Calculated properties

formula  symmetry  system  theory  remark  result
Rh(PF3)2 adsorbed on the Rh(211) surface  -  -  rev-vdW-DF2  some starts fell apart, so it may be short-lived  shortest rhodium-rhodium bond from adsorbate to surface 2.62 Å; d(Rh–P) in the adsorbate 2.18 Å; d(F–P) in the adsorbate 1.58 Å
NH2/NH-terminated amorphous Si3N4 (4.3 NH2/nm², 4.3 NH/nm²)  -  reaction N-H* + Ru(EtCp)2 → N-Ru(EtCp)* + EtCpH (Ru(EtCp)2 = bis(ethylcyclopentadienyl)ruthenium) at a full inhibitor layer of hexafluoroacetylacetone (enol) (bound by Hhfac + NH2* → C5HO2F6* + NH3; 1.7 per nm²), lateral cell area 1.16 nm², under 10 Pa of gas  transition-state theory on HSE06-D3(BJ)//r²SCAN+rVV10  not checked against measurements; its edge-sharing tetrahedra may be unusually reactive; one patch of a glass that a learned potential made; the slab has a lower form; with estimated vibrations  log10 of the net turnover frequency in s⁻¹ at 150 °C, neglecting competing reactions -36.8; log10 of the net turnover frequency in s⁻¹ at 250 °C, neglecting competing reactions -29.2; log10 of the net turnover frequency in s⁻¹ at 350 °C, neglecting competing reactions -24.4
baddeleyite (zirconium dioxide)  -  substitutional Be impurity at the Zr site, in the q = -2 charge state  r2SCAN  -  Bader charge on a single O atom at 1.7 Å from the defect centre -1.45 e; avg. Bader charge (2 O sites, 1.8 Å from defect center) -1.42 e; Bader charge on a single O atom at 2.6 Å from the defect centre -1.32 e; Bader charge on a single O atom at 2.7 Å from the defect centre -1.29 e; avg. Bader charge (2 O sites, 2.8 Å from defect center) -1.30 e; Bader charge on a single Zr atom at 3.0 Å from the defect centre 2.63 e
gas-phase dissociative ionization e⁻ + MoCp2Me2 → MoCp2Me⁺ + CH3 + 2 e⁻  -  -  PBE0-D3(BJ)//ωB97X-D3(BJ)  not checked against measurements; a ground state's spin is unsure  reaction threshold energy from thermochemistry at 0 K 7.55 eV
HfO2:In,Nb (6.25 and 6.25 cat%, respectively) in the monoclinic P21/c phase  -  cell and ions relaxed to zero stress, single Hf28In2Nb2O64 SQS cell  r²SCAN+rVV10  not checked against measurements  energy relative to the polar orthorhombic Pca2_1 phase -36.4 meV per formula unit
non-crystalline In-Ga oxide of metal composition In:Ga = 1:1  -  O atom (bonded to 2 In and 1 Ga; 2.71 Å from the defect) at interstitial H (charge -1; as H on metal; nearest metals Ga at 1.6 Å, Ga at 2.5 Å, Ga at 2.5 Å, In at 2.9 Å and Ga at 3.2 Å)  r2SCAN  such values missed their lab check; a learned potential made the glass; usually not the lowest form at this charge  electric quadrupole coupling constant C_Q of the O-17 nucleus 5.66 MHz; asymmetry parameter η of the electric field gradient tensor 0.57
gaseous MoSF  -  name: fluorosulfidomolybdenum  ωB97M-V//ωB97X-D3(BJ)  a ground state's spin is unsure  energy of the relaxed anion relative to the anion at the neutral geometry -0.09 eV
elementary step N2H4(ad) → NH2NH(ad) + H(ad) on acac-modified Ru(0001) (ligand density 2.5 nm⁻²)  -  1.59 nm² cell, acac: acetylacetonate  RPBE//rev-vdW-DF2  the barrier may be too high, as the path starts above the reactants' lowest state; the clean surface's cell may differ in width  change in apparent activation energy relative to the clean surface, both measured from the gas phase -0.09 eV
H_i defect in amorphous In-Ga-Zn oxide, cation ratio In:Ga:Zn = 3:1:1  -  sample #5 (168 atoms), Fermi level at the CBM, relative to ½H2  HSE06 (relaxed in HSE06)  a learned potential made the glass; not checked against measurements  defect formation energy at the lowest-energy site, q = +1 -1.16 eV; formation energy at the energetically preferred site for net charge -1, taking only the hydride form for the -1 state 0.76 eV
H-covered AlN(0001)  -  reaction Mg(C5H5)2(g) + H* → MgC5H5* + C5H6(g) (exchange with a surface group; the molecule's C atom bonds to the surface group's H atom, and the rest of the molecule stays on the surface) at a surface Al atom, H on three top atoms in four, 1.00 nm² cell  rev-vdW-DF2//r²SCAN+rVV10  not checked against measurements  activation energy from an intermediate 2.01 eV; transition-state energy relative to the separated reactants -0.17 eV
splitting of chemisorbed CH3F into adsorbed CH3 and a fluorine adatom on Si-terminated WSi2(112) with the tetragonal structure  -  -  harmonic transition-state theory on r²SCAN+rVV10//rev-vdW-DF2  the same calculation in rev-vdW-DF2 missed its lab check on barriers  log10 of the forward rate coefficient in s⁻¹ at 200 °C 8.0; log10 of the forward rate coefficient in s⁻¹ at 300 °C 8.7; log10 of the forward rate coefficient in s⁻¹ at 400 °C 9.2; log10 of the reverse reaction rate per site in s⁻¹ at unit coverages and 300 °C -20.0; log10 of the reaction probability per gas-surface collision at 300 °C -3.6
breakdown of CH2CO already adsorbed on iridium (111) into CH2* and CO*  -  -  optB88-vdW//rev-vdW-DF2  not checked against measurements  reaction energy E_rxn, non-interacting separate adsorbates -0.85 eV
PH3 on clean β-Mo2N(001)  -  not dissociated, surface concentration 0.69E14 cm-2  RPBE  the surface is metastable, as it has a lower form; at best metastable, as a reacted form is lower in r2SCAN+rVV10  shortest adsorbate–surface P–Mo distance 2.52 Å
aqueous-phase hydrolysis of the Si–O linkage in Si(OSiH3)2(CH3)-OSiH3, a cluster mimicking a low-dielectric-constant organosilicate, with the assistance of H3PO4  -  3 additional explicit H₂O, etchant at 1 mol L⁻¹, alternative pathway (direct, no adduct) rather than the lowest found  LC-ωPBE-D3(BJ)/SMD//B3LYP-D4  this method missed its lab check  ΔG‡(25 °C, largest rise from reactants or any earlier minimum) 99.0 kJ mol⁻¹
rutile (titania)  -  substitutional Fe impurity at the Ti site, charge 0, spin 2, about D2h symmetry, nucleus: O with 3 Ti at 1.95 to 1.96 Å, 4.54 Å from the atom with the most spin, mean of 2 alike  r²SCAN on HSE06 geometries  in a test radical the isotropic part was over 25% off the all-electron value  isotropic ¹⁷O hyperfine constant A_iso -0.53 MHz; axial component of the ¹⁷O hyperfine tensor, (A∥ − A_iso)/2 -0.25 MHz
MoO2F2(g) + 3 CH3CH(CH3)OH(g) → Mo(s) + 3 CH3C(CH3)O(g) + 2 H2O(g) + 2 HF(g)  -  -  r²SCAN+rVV10//rev-vdW-DF2  this method missed its lab check, putting depositions too far uphill  reaction energy from total electronic energies 2.80 eV; reaction free energy at 200 °C with each gas at 1 bar 0.31 eV; reaction free energy at 300 °C with each gas at 1 bar -0.16 eV; reaction free energy at 400 °C with each gas at 1 bar -0.63 eV
single gas-phase pair of neutral Kr and In atoms  -  lowest-energy spin-unrestricted solution found  scalar-relativistic r²SCAN  -  net number of unpaired electrons at 0.7 Å 3; net number of unpaired electrons at 0.8 Å 1; net number of unpaired electrons at 0.9 Å 1; net number of unpaired electrons at 1 Å 1; net number of unpaired electrons at 1.1 Å 1; net number of unpaired electrons at 1.2 Å 1
single gas-phase pair of neutral B and Pd atoms  -  lowest-energy spin-unrestricted solution found  scalar-relativistic r²SCAN  -  ⟨S²⟩ at 0.4 Å 0.77; ⟨S²⟩ at 0.45 Å 0.77; ⟨S²⟩ at 0.5 Å 0.77; ⟨S²⟩ at 0.6 Å 0.79; ⟨S²⟩ at 0.7 Å 0.75; ⟨S²⟩ at 0.8 Å 0.75
gas-phase PtBr homolysis to Pt and Br  -  -  r²SCAN-D4//ωB97X-D3(BJ)  not checked against measurements; a ground state's spin is unsure  ΔE_diss(0 K) 2.99 eV
Al(CH3CH(CH2)CH3)I* → Al(CH3CH(CH2)CH3)* + I* on the Al-terminated γ-TiAl(110) surface  -  -  RPBE//rev-vdW-DF2  the top lies below the separated reactants or products  transition-state energy relative to the adsorbed reactant -0.02 eV
InGaZnO4 in the amorphous state  -  Zn atom (bonded to 4 O; 2.58 Å from the defect) at an O vacancy holding two H (charge +2; as one H on metal and a hydroxyl; the missing O was bonded to 1 Ga and 3 Zn; nearest metals Zn at 1.8 Å, Zn at 1.9 Å, Zn at 2.7 Å, Ga at 3.1 Å and In at 3.4 Å)  r2SCAN  not checked against measurements; a learned potential made the glass; without the cell's charged background, about 0.2 eV higher per unit of positive charge; with the core hole its sign may differ  initial-state ΔBE(Zn 1s) vs. the Zn mean in the defect-free film 0.04 eV; initial-state Zn 1s core-level binding energy shift relative to the same atom in the defect-free structure 0.36 eV
diamond cubic Si  Fd-3m  vacancy of Si, charge -1, spin 1/2, about C2v symmetry, nucleus: Si with 4 Si at 2.35 to 2.36 Å, 3.99 Å from the atom with the most spin, mean of 4 alike  HSE06  not the lowest state that a search found; the ground state is unsure; the isotropic part lacks core polarization  ²⁹Si isotropic hyperfine coupling constant -11.8 MHz; ²⁹Si dipolar hyperfine coupling T (A∥ = a_iso + 2T) -2.16 MHz
aqueous-phase reaction of HF with the borosilicate glass cluster model SiF3-OB(OH)3⁻ that breaks the Si–O bond  -  associative pathway, 3 additional explicit waters, etchant concentration 1 mol/L  ωB97M-V/SMD//B3LYP-D4  this method missed its lab check  gas-phase electronic energy component of the Gibbs free energy of activation at 25 °C 22.8 kJ mol⁻¹; continuum solvation correction ΔΔG_solv to the free-energy barrier at 25 °C 2.0 kJ mol⁻¹; ZPE correction to the activation free energy at 25 °C -3.5 kJ mol⁻¹; thermal enthalpy term in the activation free energy at 25 °C -1.2 kJ mol⁻¹; ΔG‡ − ΔH‡ at 25 °C (entropic term, −TΔS‡) 3.4 kJ mol⁻¹
amorphous In-Zn oxide (In:Zn = 5:1)  -  H atom (neighbours In at 1.87 Å (which has 4 O), In at 2.03 Å (5 O); nearest O at 2.63 and 2.63 Å) at interstitial H (charge -1; as H on metal; nearest metals In at 1.9 Å, In at 2.0 Å, In at 2.7 Å, In at 2.9 Å and In at 3.4 Å)  LAK on r²SCAN geometries  such values missed their lab check, which had only other elements; a learned potential made the glass; usually not the lowest form at this charge; includes a lasting rearrangement of the glass  ²H NMR quadrupolar coupling parameter C_Q 0.051 MHz; asymmetry parameter η of the electric field gradient tensor 0.34